Simulation summary

compound & symmetry & theory & remark & E$_{mix}$ (ref. Ag$_{3}$NbSe$_{3}$Te and Ag$_{3}$SbSe$_{3}$Te, both R3m) [meV/atom] \\
\hline
NbAg$_{6}$SbSe$_{6}$Te$_{2}$ & R3m & SCAN & doubtful: it includes the strain energy of another functional's geometry & -3.214 \\